Within r2SCAN+rVV10, cubic CoRuHfSc in F-43m is found to have a formation enthalpy of -0.55 eV atom⁻¹. Within rev-vdW-DF2, Cd2SSe in Cm is found to have a formation enthalpy of -0.64 eV atom⁻¹. Within PBEsol, tetragonal Hg2SnMgS4 in I-42m is found to have a formation enthalpy of -0.47 eV atom⁻¹. Within OFR2, tetragonal Ir2SrAs2 in I4/mmm is found to have a formation enthalpy of -0.64 eV atom⁻¹. Within r2SCAN+SOC, orthorhombic RuTi2Si2 in Immm is found to have a formation enthalpy of -0.77 eV atom⁻¹. Within TM, monoclinic Ga5ScN6 in Cm (remark: doubtful: the cell isn't fully relaxed) is found to have a formation enthalpy of -0.68 eV atom⁻¹. Within HSE06, rhombohedral Ba4N2HI in R-3m is found to have a formation enthalpy of -0.83 eV atom⁻¹. monoclinic V2S3Se in Pm was studied in HSE06 (remark: doubtful: it includes the strain energy of another functional's geometry), where its formation enthalpy equals -0.98 eV atom⁻¹. monoclinic Ni3CoF4Br4 in Cm was studied in rVV10 (remark: not the ground state), where its formation enthalpy equals -1.18 eV atom⁻¹. tetragonal Ti2TaHfN4 in I4/mmm was studied in PET-OMAD-S (machine-learned potential), where its formation enthalpy equals -1.74 eV atom⁻¹. rhombohedral In2Rh3Sc2 in R-3m was studied in LDA (remark: doubtful: it includes the strain energy of another functional's geometry), where its formation enthalpy equals -0.75 eV atom⁻¹. rhombohedral Ta2Si3Ge5 in R3m was studied in LDA (remark: doubtful: it includes the strain energy of another functional's geometry), where its formation enthalpy equals 0.52 eV atom⁻¹. Within AM05, rhombohedral Ga3In2P3As2 in R3m is found to have a formation enthalpy of -0.27 eV atom⁻¹. Within BEEF-vdW, cubic AlRh2Ta in Fm-3m is found to have a formation enthalpy of -0.68 eV atom⁻¹. tetragonal AgZn2W in P4/mmm was studied in r2SCAN+SOC, where its formation enthalpy equals 0.14 eV atom⁻¹. Within rVV10, NiRuAl2 in I-4m2 is found to have a formation enthalpy of -0.46 eV atom⁻¹. orthorhombic Pd2Mn in Immm was studied in HSE06 (remark: not the ground state), where its formation enthalpy equals -0.56 eV atom⁻¹. triclinic Al4SrBaO8 in P1 was studied in MACE-MPA-0 (machine-learned potential), where its formation enthalpy equals -3.20 eV atom⁻¹. BaMg4Ge2Si in P4/mmm was studied in PBEsol, where its formation enthalpy equals -0.39 eV atom⁻¹. Within HSE06, tetragonal AgScMg2 in P4mm (remark: doubtful: it includes the strain energy of another functional's geometry) is found to have a formation enthalpy of -0.14 eV atom⁻¹. orthorhombic Al2Cu3Ni in Cmmm was studied in HSE06, where its formation enthalpy equals -0.28 eV atom⁻¹. tetragonal Au4Pd4Ge in I4/mmm was studied in r2SCAN+rVV10, where its formation enthalpy equals -0.12 eV atom⁻¹. tetragonal InBaSiF in P4/nmm was studied in BLYP (remark: doubtful: it includes the strain energy of another functional's geometry), where its formation enthalpy equals -1.56 eV atom⁻¹. Within LDA, trigonal PdPtTe3S in P3m1 (remark: doubtful: it includes the strain energy of another functional's geometry) is found to have a formation enthalpy of -0.32 eV atom⁻¹.